Relaxed structures from a DFT study of C on Si's site near the interface of nitrided SiO2 on 4H-SiC(11-20)

They can include metastable forms and reference structures, such as a clean host or a free molecule. Learned potentials proposed many of the starting structures, and made any amorphous part.

A periodic cell (C69H4N12O60Si106, charge +2), relaxed in r2SCAN:
251
Lattice="10.6618 0 0 0 10.0772 0 0.2082 1.0451 27.3764" pbc="T T T"
Si 2.62 0.17 0.587
C 2.711 2.129 0.558
Si 0.935 2.877 0.624
Si 8.005 0.397 0.715
Si 9.935 5.383 0.672
Si 6.18 7.815 0.705
C 6.29 9.688 0.699
Si 6.256 2.851 0.774
N 0.859 4.639 0.849
Si 4.574 5.284 0.771
Si 0.92 7.84 0.757
N 0.992 9.602 0.848
N 7.84 2.147 0.907
N 6.197 4.603 0.9
N 4.609 7.034 0.912
N 9.996 7.133 0.9
C 0.027 2.124 2.129
C 8.919 4.664 2.123
C 3.604 9.655 2.127
Si 0.06 0.235 2.158
Si 5.361 0.261 2.191
C 5.334 2.143 2.244
Si 3.568 2.741 2.192
Si 8.899 2.774 2.165
C 3.567 4.638 2.219
Si 1.804 5.269 2.191
Si 7.15 5.282 2.192
C 1.857 7.15 2.215
C 7.188 7.169 2.156
Si 3.628 7.75 2.202
Si 8.963 7.796 2.172
C 8.947 9.696 2.154
Si 2.704 0.213 3.699
Si 8.054 0.243 3.721
C 2.68 2.112 3.726
C 8.049 2.145 3.748
Si 0.904 2.746 3.708
C 0.918 4.639 3.744
Si 9.805 5.277 3.714
Si 0.939 7.788 3.739
Si 6.28 7.794 3.729
C 0.924 9.68 3.736
C 6.271 9.685 3.728
Si 6.257 2.762 3.754
C 6.268 4.656 3.763
Si 4.478 5.269 3.753
C 4.5 7.169 3.771
C 9.812 7.178 3.751
Si 0.045 0.233 5.266
Si 5.379 0.233 5.259
C 5.367 2.128 5.292
C 10.697 2.126 5.272
Si 3.585 2.743 5.263
Si 8.925 2.755 5.275
C 3.587 4.633 5.293
C 8.921 4.644 5.273
Si 1.809 5.265 5.269
Si 7.147 5.277 5.284
C 1.822 7.162 5.283
C 7.154 7.171 5.292
Si 3.6 7.79 5.284
Si 8.929 7.794 5.275
C 3.6 9.678 5.266
C 8.93 9.682 5.275
C 2.704 2.122 6.824
C 8.033 2.13 6.827
Si 0.926 2.747 6.8
Si 6.257 2.756 6.814
C 0.922 4.634 6.819
C 6.255 4.644 6.836
Si 4.477 5.265 6.818
Si 9.811 5.271 6.802
C 4.482 7.162 6.844
C 9.812 7.166 6.827
Si 0.929 7.788 6.798
Si 6.255 7.793 6.818
C 0.934 9.675 6.822
C 6.263 9.68 6.814
Si 2.709 10.306 6.801
Si 8.039 10.315 6.799
Si 8.924 2.749 8.348
Si 1.808 5.261 8.338
C 1.813 7.158 8.342
Si 8.91 7.793 8.338
Si 5.375 10.318 8.331
Si 10.709 10.309 8.346
C 5.371 2.136 8.366
C 10.699 2.12 8.354
Si 3.591 2.746 8.355
C 3.588 4.636 8.371
C 8.915 4.637 8.357
Si 7.143 5.272 8.358
C 7.139 7.166 8.392
Si 3.591 7.785 8.362
C 3.603 9.672 8.363
C 8.932 9.678 8.353
Si 0.908 7.786 9.838
C 2.7 2.105 9.914
C 8.039 2.13 9.912
Si 0.92 2.732 9.882
Si 6.261 2.746 9.895
C 0.907 4.62 9.882
C 6.262 4.659 9.925
Si 4.476 5.254 9.899
Si 9.794 5.255 9.882
C 9.785 7.155 9.886
Si 6.246 7.82 9.905
C 0.941 9.669 9.913
C 6.277 9.684 9.866
Si 2.72 10.295 9.893
Si 8.057 10.316 9.874
C 4.487 7.153 9.951
C 1.776 7.143 11.339
C 5.387 2.093 11.441
C 10.703 2.12 11.442
Si 3.583 2.705 11.449
Si 8.915 2.743 11.448
C 3.587 4.594 11.426
Si 1.805 5.224 11.387
Si 3.526 7.78 11.422
Si 9.019 7.824 11.43
C 8.963 9.692 11.431
Si 5.418 10.247 11.4
C 8.902 4.651 11.459
Si 7.121 5.288 11.468
C 3.616 9.657 11.47
Si 10.74 10.307 11.455
C 7.086 7.266 11.568
Si 1.014 7.791 12.883
C 6.815 7.952 12.855
C 6.389 9.451 12.912
C 8.011 2.122 13.036
Si 0.898 2.692 13.003
Si 6.242 2.74 12.977
C 0.929 4.593 12.962
C 6.204 4.675 13.018
Si 4.377 5.181 13.011
Si 9.848 5.271 12.957
C 9.914 7.171 12.983
Si 2.733 10.3 13.013
Si 8.131 10.306 12.987
C 2.674 2.088 13.053
C 3.891 6.995 13.146
C 0.978 9.655 13.091
N 2.334 6.985 13.973
N 7.297 7.305 14.005
N 5.278 2.025 14.251
N 10.578 2.02 14.332
N 3.481 4.481 14.344
N 9.045 9.627 14.339
Si 1.915 5.262 14.376
Si 7.215 5.455 14.374
Si 8.953 7.902 14.423
Si 5.447 10.336 14.378
Si 3.668 2.74 14.503
Si 8.981 2.776 14.543
C 8.969 4.704 14.531
C 3.698 9.701 14.522
Si 10.64 10.35 14.591
Si 3.696 7.901 14.697
H 3.271 10.144 15.433
O 6.391 9.935 15.596
O 0.906 5.386 15.652
H 8.4 2.291 15.811
O 6.458 5.272 15.768
O 9.485 7.147 15.761
Si 9.935 5.556 15.918
O 3.222 2.422 16.042
O 4.164 7.35 16.107
O 0.479 9.875 16.081
O 4.216 4.657 17.067
Si 5.776 5.093 17.219
Si 6.466 9.981 17.196
Si 3.413 3.296 17.432
O 9.595 5.078 17.405
Si 4.68 7.609 17.645
O 7.863 9.341 17.596
O 6.46 1.421 17.664
O 5.218 9.122 17.748
Si 0.576 9.969 17.738
O 5.851 6.541 17.919
O 0.449 1.449 18.102
O 1.964 3.569 18.054
O 6.529 3.971 18.077
O 2.003 9.404 18.238
O 4.324 2.534 18.529
O 10.137 9.133 18.588
Si 5.944 2.573 18.653
O 3.466 7.345 18.651
Si 1.001 2.664 19.009
Si 9.915 5.038 19.008
Si 8.584 9.264 19.044
O 0.458 6.075 19.339
O 10.377 3.546 19.414
Si 2.73 8.562 19.433
O 7.901 8 19.771
O 8.633 5.479 19.894
O 8.328 10.571 19.965
O 6.459 2.37 20.142
O 3.894 9.439 20.105
O 1.872 2.15 20.258
O 1.735 7.985 20.56
Si 0.651 6.815 20.783
Si 8.42 6.846 20.773
Si 7.269 1.226 20.964
O 9.874 7.403 21.246
O 6.158 10.209 21.424
Si 4.573 9.854 21.515
Si 2.364 1.865 21.767
O 3.785 1.119 21.918
O 1.042 5.735 21.922
O 7.43 6.612 22.009
O 8.094 1.979 22.129
O 1.189 0.979 22.453
O 4.325 8.623 22.528
O 2.595 3.223 22.616
O 9.688 4.142 22.655
O 7 4.218 22.944
Si 8.338 3.297 23.056
Si 0.183 5.179 23.19
Si 6.822 5.796 23.291
O 5.289 6.318 23.545
Si 4.941 7.898 23.835
O 10.174 6.398 23.978
O 6.399 8.54 24.047
Si 1.016 10.849 24.053
Si 2.297 3.413 24.198
O 1.194 4.573 24.284
O 10.125 10.728 24.415
O 1.899 9.593 24.513
O 8.592 2.803 24.584
O 7.682 6.001 24.657
O 1.636 2.068 24.804
O 7.551 10.539 25.02
O 3.599 3.742 25.08
Si 9.085 6.677 25.116
O 4.004 8.233 25.125
O 8.882 8.277 25.07
Si 8.895 1.339 25.19
Si 7.424 8.948 25.199
Si 2.84 9.175 25.756
Si 4.035 3.991 26.609
O 9.515 6.12 26.578
O 6.885 8.4 26.618
O 3.382 10.491 26.61
O 9.173 1.311 26.78
O 5.585 3.47 26.828
H 0.392 3.607 26.773
O 4.099 5.619 26.843
O 1.879 8.368 26.786
H 5.958 11.078 27.184

A periodic cell (C69H4N12O60Si106, charge -1, net moment 1 μB), relaxed in r2SCAN:
251
Lattice="10.6618 0 0 0 10.0772 0 0.2082 1.0451 27.3764" pbc="T T T"
Si 2.626 0.177 0.6
C 2.713 2.141 0.562
Si 0.937 2.892 0.64
Si 8.005 0.414 0.729
Si 9.939 5.396 0.687
Si 6.189 7.827 0.717
C 6.292 9.702 0.702
Si 6.257 2.866 0.79
Si 4.576 5.298 0.782
Si 0.925 7.851 0.775
N 0.994 9.615 0.848
N 7.842 2.164 0.911
N 6.201 4.619 0.902
N 0.865 4.655 0.855
N 4.612 7.051 0.905
N 9.997 7.147 0.901
C 0.029 2.14 2.133
C 8.921 4.681 2.128
C 3.606 9.672 2.128
Si 0.064 0.25 2.173
Si 5.364 0.276 2.203
C 5.335 2.16 2.248
Si 3.57 2.757 2.207
Si 8.899 2.79 2.182
C 3.57 4.655 2.221
Si 1.806 5.285 2.21
Si 7.152 5.298 2.206
C 1.862 7.167 2.223
C 7.192 7.185 2.158
Si 3.634 7.766 2.212
Si 8.967 7.812 2.188
C 8.95 9.714 2.157
Si 2.705 0.233 3.715
Si 8.056 0.262 3.741
C 2.68 2.133 3.727
Si 0.904 2.766 3.729
Si 9.807 5.297 3.737
Si 6.284 7.814 3.743
C 0.924 9.701 3.74
C 6.272 9.706 3.729
C 8.051 2.166 3.753
Si 6.258 2.782 3.771
C 0.921 4.659 3.751
C 6.272 4.676 3.765
Si 4.48 5.289 3.769
C 4.503 7.19 3.766
C 9.815 7.199 3.755
Si 0.942 7.808 3.761
Si 0.045 0.255 5.289
Si 5.379 0.256 5.277
C 10.697 2.149 5.277
C 5.367 2.152 5.291
Si 3.585 2.768 5.282
Si 8.923 2.777 5.299
C 3.589 4.657 5.292
C 8.924 4.667 5.28
Si 1.811 5.288 5.294
Si 7.149 5.3 5.304
C 1.824 7.186 5.291
C 7.157 7.194 5.284
Si 3.603 7.813 5.294
Si 8.932 7.815 5.299
C 3.598 9.702 5.262
C 8.929 9.704 5.281
C 2.701 2.151 6.82
C 8.034 2.154 6.833
Si 0.924 2.773 6.826
Si 6.256 2.782 6.834
C 0.925 4.661 6.827
C 6.26 4.671 6.836
Si 4.48 5.295 6.835
Si 9.813 5.296 6.833
C 4.482 7.192 6.825
C 9.814 7.191 6.833
Si 0.928 7.813 6.83
Si 6.261 7.817 6.83
C 0.929 9.702 6.826
C 6.26 9.706 6.81
Si 2.704 10.335 6.817
Si 8.039 10.336 6.83
Si 5.371 10.345 8.35
C 10.7 2.149 8.361
C 5.368 2.164 8.359
Si 3.59 2.78 8.371
Si 8.923 2.774 8.382
C 3.591 4.667 8.362
C 8.925 4.662 8.368
Si 1.811 5.295 8.371
Si 7.152 5.303 8.384
C 1.806 7.19 8.357
C 7.15 7.194 8.363
Si 3.588 7.819 8.364
Si 8.922 7.812 8.38
C 3.591 9.71 8.352
C 8.928 9.702 8.364
Si 10.702 10.332 8.379
C 8.033 2.149 9.917
C 2.699 2.159 9.912
Si 0.917 2.771 9.915
Si 6.26 2.793 9.906
C 0.924 4.659 9.902
C 6.272 4.689 9.923
Si 4.492 5.305 9.899
Si 9.801 5.287 9.928
C 4.488 7.199 9.877
C 9.778 7.182 9.925
Si 0.915 7.806 9.907
Si 6.254 7.833 9.907
C 0.926 9.699 9.92
C 6.263 9.713 9.86
Si 2.701 10.339 9.907
Si 8.042 10.33 9.915
C 10.692 2.138 11.447
C 5.38 2.164 11.42
C 3.633 4.687 11.438
Si 1.84 5.282 11.433
C 1.841 7.186 11.395
Si 3.623 7.829 11.42
C 3.593 9.721 11.432
Si 5.382 10.335 11.392
Si 8.898 2.747 11.489
Si 3.596 2.789 11.459
C 8.903 4.66 11.469
Si 7.121 5.341 11.513
C 7.037 7.287 11.547
Si 8.908 7.81 11.506
C 8.932 9.693 11.451
Si 10.705 10.312 11.489
C 6.048 7.99 12.549
C 4.704 7.283 12.913
C 6.251 9.528 12.869
C 2.672 2.15 13.03
Si 0.895 2.723 13.018
Si 6.264 2.772 12.991
C 0.952 4.625 12.971
Si 4.563 5.338 12.988
Si 9.852 5.281 12.986
C 9.895 7.164 12.982
Si 1.006 7.777 12.969
Si 8.046 10.211 13.036
Si 2.705 10.34 12.997
C 8.003 2.074 13.058
C 6.3 4.659 13.058
C 0.959 9.667 13.072
N 5.233 2.081 14.222
N 2.122 7.077 14.161
N 10.592 1.975 14.32
N 3.56 4.63 14.287
Si 5.358 10.382 14.319
Si 3.68 2.866 14.442
Si 1.949 5.356 14.387
Si 3.689 7.823 14.416
N 9.025 9.543 14.368
Si 8.939 7.748 14.53
C 3.655 9.675 14.466
Si 9.011 2.735 14.551
C 9.06 4.617 14.569
Si 7.298 5.4 14.553
N 7.438 7.05 14.595
Si 10.598 10.301 14.557
H 3.159 10.011 15.384
O 6.377 10.104 15.535
O 1.026 5.102 15.724
O 9.905 7.104 15.749
H 8.445 2.225 15.82
O 6.482 4.723 15.815
Si 10.082 5.477 15.903
O 4.231 7.308 15.863
O 3.159 2.524 15.968
O 0.473 9.887 16.078
O 4.171 4.662 17.148
Si 6.448 9.994 17.111
Si 5.772 4.984 17.213
Si 3.349 3.298 17.392
O 9.617 5.018 17.399
Si 4.709 7.558 17.377
O 5.213 9.079 17.601
O 7.84 9.343 17.555
O 5.896 6.513 17.716
Si 0.566 9.94 17.702
O 6.444 1.384 17.751
O 0.414 1.406 18.142
O 1.919 3.546 18.081
O 6.399 3.97 18.307
O 1.996 9.409 18.251
O 3.497 7.317 18.432
O 4.225 2.443 18.473
O 10.124 9.114 18.58
Si 5.831 2.515 18.698
Si 0.969 2.63 19.011
Si 9.92 4.993 18.975
Si 8.563 9.26 18.985
O 0.483 6.01 19.316
Si 2.802 8.478 19.306
O 10.353 3.51 19.462
O 7.917 7.998 19.766
O 8.662 5.47 19.897
O 8.288 10.552 19.943
O 3.986 9.294 20.05
O 6.282 2.254 20.216
O 1.842 2.131 20.279
O 1.843 7.878 20.476
Si 0.701 6.774 20.724
Si 8.468 6.848 20.743
Si 7.22 1.165 20.952
O 9.936 7.392 21.21
Si 4.585 9.752 21.47
O 6.174 10.106 21.484
Si 2.373 1.809 21.749
O 3.763 1.008 21.85
O 1.065 5.712 21.904
O 7.499 6.62 22.015
O 8.069 1.952 22.099
O 1.189 0.961 22.478
O 4.308 8.562 22.534
O 2.671 3.143 22.629
O 9.698 4.112 22.633
O 7.019 4.214 22.916
Si 8.341 3.268 23.012
Si 0.196 5.152 23.154
Si 6.863 5.792 23.268
O 5.325 6.297 23.542
Si 4.946 7.87 23.84
O 10.196 6.359 23.975
O 6.395 8.525 24.066
Si 1.033 10.835 24.073
Si 2.327 3.38 24.191
O 1.212 4.529 24.238
O 10.146 10.714 24.447
O 8.594 2.782 24.546
O 1.917 9.576 24.526
O 7.704 5.975 24.652
O 1.661 2.049 24.825
O 8.89 8.254 25.046
O 7.568 10.52 25.008
O 3.607 3.747 25.09
Si 9.106 6.654 25.11
O 4.011 8.21 25.136
Si 8.899 1.335 25.189
Si 7.436 8.932 25.201
Si 2.855 9.165 25.776
Si 4.037 4.002 26.623
O 9.534 6.127 26.58
O 6.912 8.408 26.631
O 3.391 10.489 26.617
O 9.16 1.333 26.778
O 5.59 3.486 26.834
H 0.404 3.629 26.779
O 4.105 5.631 26.846
O 1.883 8.37 26.8
H 5.961 11.092 27.187

A periodic cell (C69H4N12O60Si106, charge -1, net moment 1 μB), relaxed in r2SCAN:
251
Lattice="10.6618 0 0 0 10.0772 0 0.2082 1.0451 27.3764" pbc="T T T"
Si 2.637 0.168 0.613
C 2.725 2.127 0.566
Si 0.95 2.879 0.648
Si 8.02 0.397 0.738
Si 9.953 5.384 0.693
Si 6.198 7.814 0.73
C 6.308 9.687 0.707
Si 6.268 2.848 0.791
Si 4.59 5.283 0.789
Si 0.939 7.837 0.785
N 7.855 2.148 0.908
N 0.879 4.642 0.856
N 6.215 4.602 0.901
N 4.624 7.035 0.911
N 10.012 7.133 0.905
N 1.007 9.6 0.853
C 0.04 2.123 2.136
C 8.936 4.663 2.127
C 3.622 9.656 2.133
Si 0.08 0.234 2.18
Si 5.378 0.256 2.21
C 5.347 2.142 2.248
Si 3.582 2.742 2.212
Si 8.912 2.773 2.182
C 3.585 4.638 2.226
Si 1.821 5.269 2.214
Si 7.166 5.281 2.208
C 1.877 7.15 2.229
C 7.208 7.167 2.164
Si 3.65 7.751 2.221
Si 8.982 7.796 2.193
C 8.966 9.697 2.161
Si 2.719 0.216 3.72
Si 8.068 0.244 3.746
C 2.693 2.114 3.73
Si 0.918 2.748 3.729
Si 9.824 5.281 3.737
C 0.941 9.684 3.744
C 6.288 9.686 3.734
C 8.062 2.147 3.75
Si 6.27 2.764 3.772
C 0.937 4.641 3.753
C 6.286 4.658 3.765
Si 4.496 5.272 3.773
C 4.518 7.17 3.776
C 9.83 7.179 3.759
Si 0.955 7.794 3.772
Si 6.297 7.798 3.751
Si 0.062 0.227 5.289
Si 5.399 0.231 5.279
C 0.046 2.126 5.277
C 5.378 2.129 5.291
Si 3.599 2.746 5.28
Si 8.935 2.757 5.293
C 3.606 4.635 5.296
C 8.939 4.646 5.278
Si 1.828 5.271 5.294
Si 7.165 5.28 5.302
C 1.844 7.166 5.298
C 7.176 7.174 5.297
Si 3.623 7.794 5.301
Si 8.954 7.798 5.299
C 3.615 9.682 5.269
C 8.946 9.684 5.282
C 2.713 2.129 6.82
C 8.045 2.133 6.828
Si 0.937 2.752 6.821
Si 6.269 2.757 6.826
C 0.94 4.64 6.827
C 6.275 4.647 6.836
Si 4.496 5.275 6.834
Si 9.83 5.275 6.823
C 4.501 7.168 6.838
C 9.832 7.167 6.835
Si 0.943 7.796 6.829
Si 6.274 7.799 6.842
C 0.947 9.681 6.832
C 6.278 9.682 6.817
Si 2.716 10.314 6.821
Si 8.05 10.317 6.82
Si 5.388 10.307 8.35
C 5.375 2.131 8.355
C 10.711 2.126 8.36
Si 3.6 2.754 8.366
Si 8.936 2.75 8.365
C 3.603 4.641 8.364
C 8.939 4.638 8.362
Si 1.827 5.273 8.364
Si 7.166 5.276 8.374
C 1.832 7.168 8.365
C 7.175 7.166 8.387
Si 3.614 7.797 8.37
Si 8.949 7.791 8.37
C 3.608 9.685 8.361
C 8.947 9.68 8.358
Si 0.064 10.307 8.374
C 2.709 2.13 9.915
C 8.04 2.127 9.903
Si 0.93 2.748 9.901
Si 6.263 2.75 9.894
C 0.936 4.639 9.902
C 6.271 4.646 9.908
Si 4.498 5.275 9.893
Si 9.817 5.267 9.904
C 4.508 7.169 9.9
C 9.82 7.159 9.913
Si 0.953 7.791 9.906
Si 6.271 7.804 9.915
C 0.949 9.677 9.927
C 6.281 9.681 9.872
Si 2.72 10.311 9.904
Si 8.053 10.311 9.892
C 5.384 2.106 11.423
C 10.7 2.122 11.441
C 8.911 4.638 11.448
C 3.626 4.653 11.438
Si 1.84 5.262 11.429
C 1.879 7.168 11.421
Si 8.947 7.798 11.45
C 8.947 9.682 11.429
Si 5.412 10.263 11.414
Si 8.908 2.734 11.456
Si 3.6 2.75 11.452
Si 7.132 5.292 11.455
C 7.09 7.23 11.55
Si 3.679 7.796 11.452
C 3.612 9.685 11.453
Si 10.72 10.295 11.473
Si 9.844 5.278 12.948
C 6.339 7.763 12.898
C 6.307 9.475 12.923
C 2.667 2.131 13.04
C 7.999 2.08 13.026
Si 0.888 2.714 13.008
Si 6.25 2.735 12.963
C 0.934 4.617 12.976
C 6.257 4.619 13.002
Si 4.517 5.3 12.981
C 4.769 7.217 12.992
C 9.905 7.165 12.967
Si 1.023 7.786 12.966
Si 8.05 10.243 12.978
Si 2.715 10.323 13.002
C 0.957 9.672 13.085
N 7.21 7.2 14.078
N 5.241 2.075 14.236
N 2.126 7.088 14.179
N 10.56 2.004 14.324
N 3.519 4.615 14.303
N 8.999 9.578 14.331
Si 5.375 10.368 14.335
Si 3.668 2.849 14.449
Si 1.903 5.37 14.391
Si 7.193 5.431 14.391
Si 3.703 7.808 14.443
Si 8.854 7.831 14.365
Si 8.963 2.755 14.514
C 8.957 4.673 14.516
C 3.67 9.661 14.473
Si 10.586 10.322 14.55
H 3.175 9.999 15.393
O 6.369 10.073 15.569
O 0.88 5.247 15.692
O 9.46 7.104 15.722
H 8.389 2.275 15.791
O 6.454 5.037 15.781
Si 9.921 5.519 15.876
O 4.237 7.319 15.905
O 3.171 2.519 15.99
O 0.424 9.891 16.081
O 4.162 4.694 17.122
Si 6.406 10.01 17.148
Si 5.744 5.077 17.208
Si 3.352 3.325 17.398
O 9.533 5.072 17.39
Si 4.649 7.604 17.433
O 5.146 9.129 17.638
O 7.783 9.336 17.594
Si 0.526 9.979 17.707
O 6.422 1.411 17.751
O 5.835 6.569 17.816
O 0.383 1.452 18.119
O 1.913 3.575 18.067
O 6.433 3.998 18.191
O 1.954 9.457 18.269
O 3.415 7.35 18.447
O 4.238 2.517 18.503
O 10.087 9.148 18.58
Si 5.85 2.575 18.681
Si 0.946 2.67 18.999
Si 9.871 5.036 18.964
Si 8.532 9.287 19.013
O 0.433 6.055 19.303
Si 2.742 8.519 19.332
O 10.325 3.553 19.425
O 7.888 8.034 19.805
O 8.619 5.5 19.897
O 8.278 10.598 19.944
O 3.941 9.317 20.062
O 6.333 2.353 20.194
O 1.803 2.168 20.273
O 1.787 7.914 20.495
Si 0.66 6.791 20.732
Si 8.434 6.868 20.767
Si 7.213 1.223 20.95
O 9.902 7.406 21.228
O 6.144 10.172 21.439
Si 4.562 9.793 21.469
Si 2.345 1.842 21.746
O 3.745 1.055 21.829
O 1.035 5.713 21.89
O 7.468 6.627 22.03
O 8.055 1.975 22.116
O 1.18 0.97 22.471
O 4.316 8.602 22.535
O 2.642 3.173 22.626
O 9.687 4.119 22.646
O 7.005 4.226 22.943
Si 8.329 3.284 23.042
Si 0.184 5.164 23.162
Si 6.844 5.805 23.296
O 5.306 6.318 23.549
Si 4.945 7.895 23.843
O 10.177 6.375 23.967
O 6.4 8.538 24.061
Si 1.022 10.846 24.07
Si 2.317 3.399 24.199
O 1.212 4.56 24.243
O 10.131 10.726 24.428
O 1.909 9.592 24.528
O 8.586 2.791 24.569
O 7.695 5.992 24.669
O 1.639 2.068 24.815
O 7.561 10.529 25.015
O 3.604 3.745 25.092
Si 9.103 6.667 25.123
O 4.005 8.229 25.128
O 8.89 8.267 25.053
Si 8.896 1.337 25.201
Si 7.433 8.94 25.212
Si 2.849 9.177 25.78
Si 4.045 3.99 26.63
O 9.546 6.125 26.579
O 6.907 8.4 26.63
O 3.394 10.495 26.614
O 9.175 1.317 26.782
O 5.599 3.472 26.831
H 0.419 3.616 26.785
O 4.117 5.619 26.848
O 1.888 8.367 26.797
H 5.975 11.079 27.194
